DFT results

Task: estimate the r2SCAN meta-GGA result for the (0001) facet of Hf₃GeB₄ (P6̄m2, No. 187).
Answer: surface formation energy 2.38 J/m²

Q: What does r2SCAN+rVV10 give for the (100) facet of Mg₂HgTe₃ (Cmc2₁, No. 36)?
A: The surface formation energy is 0.32 J/m².

Task: estimate the r2SCAN meta-GGA result for the (021) facet of ZrMo₃N₆ (Pmn2₁, No. 31).
Answer: surface formation energy 2.40 J/m²

Task: estimate the r2SCAN meta-GGA result for the (011) facet of kyanite-type Al₂GeO₅.
Answer: surface formation energy 1.47 J/m²